La$_{2}$CoLiC (P4/mmm)
functional: r2SCAN+rVV10
mean density of states in a window of roughly ±0.2 eV centred on E$_{F}$: 0.518 states/eV per atom

HgIn$_{4}$As$_{4}$Se (R3m), under +1.5% shear between [0001] and [1$\bar{1}$00]
functional: PET-OMat-S+D3(BJ) (machine-learned potential)
energy difference ΔE with respect to the unstrained lattice: 0.350 meV per atom
σ$_{shear}$: 0.274 GPa

CuGaSi$_{2}$O$_{6}$ (R3), +1% (0001) biaxial strain
functional: hybrid DFT (HSE06)
computed E$_{gap}$: 2.31 eV

WCo$_{2}$Ni (P4/mmm), +2.4% [001] uniaxial strain, lateral dimensions fixed
functional: DFT-PBEsol
average Fermi velocity: 2.343 10⁵ m/s
energy difference ΔE with respect to the unstrained lattice: 8.356 meV per atom
σ (uniaxial, tension positive): 9.872 GPa

Y$_{6}$Fe$_{4}$AgAu (I4/mmm)
functional: DFT (r2SCAN)
remark: doubtful: it relaxed to a cell whose proportions differ from the given one's by over 8%
C$_{13}$: 40.07 GPa
C$_{33}$: 124.3 GPa
C$_{44}$: 26.14 GPa
highest spin magnetic moment among all atomic sites: 2.753 μ_B
ν$_{VRH}$: 0.293
v$_{L}$ (polycrystal): 4.013 km/s

CdHg$_{3}$Zn$_{4}$Se$_{8}$ (P3m1)
functional: MACE-MPA-0 (machine-learned potential)
E$_{f}$: -0.49 eV/atom

Ni$_{2}$Co$_{2}$PtAl$_{5}$ (C2/m), fixed Ir$_{2}$Co$_{2}$PtAl$_{5}$ cell
functional: DFT (r2SCAN)
computed E$_{gap}$: 0.00 eV

RbF (Fm$\bar{3}$m), fixed CsF cell
functional: DFT-PBEsol
remark: doubtful
harmonic average of the effective mass of holes over crystal directions: 3.259 m_0